Q: What does RPBE//rev-vdW-DF2 give for the reaction ring-C6* → chain-C6* on Ir(211) (chain-C6: a chain of bare carbon atoms, ring-C6: a ring of bare carbon atoms)?
A: The activation barrier from the adsorbed reactant is 0.76 eV.

Q: What does RPBE//rev-vdW-DF2 give for SiBrCl3* → SiBrCl2* + Cl* on C49 TiSi2(021) (Si-terminated, a < c < b setting) (remark: the reactant is unbound in this method, so this means little)?
A: The activation barrier from the adsorbed reactant is 0.98 eV.